crystal, case, functional, result
exit-channel complex of the gas-phase InH2F + AlH3 → InH3 + AlH2F ligand exchange, in the singlet electronic state, ωB97X-D3(BJ), In-F distance (bond that the reaction breaks) 3.74 Å; In-F Mayer bond order (bond that the reaction breaks) 0.00; Al-H distance (bond that the reaction breaks) 1.73 Å; Al-H Mayer bond order (bond that the reaction breaks) 0.56; In-H distance (bond that the reaction forms) 1.94 Å; In-H Mayer bond order (bond that the reaction forms) 0.38
InF3·(CH3)2NNH2 adduct preceding gas-phase protolysis to In(CH3N(CH3)NH)F2 and HF, in the singlet electronic state, ωB97X-D3(BJ), In-F distance (bond that the reaction breaks) 1.97 Å; In-F Mayer bond order (bond that the reaction breaks) 0.76; H-N distance (bond that the reaction breaks) 1.02 Å; H-N Mayer bond order (bond that the reaction breaks) 0.97; In-N distance (bond that the reaction forms) 2.24 Å; In-N Mayer bond order (bond that the reaction forms) 0.44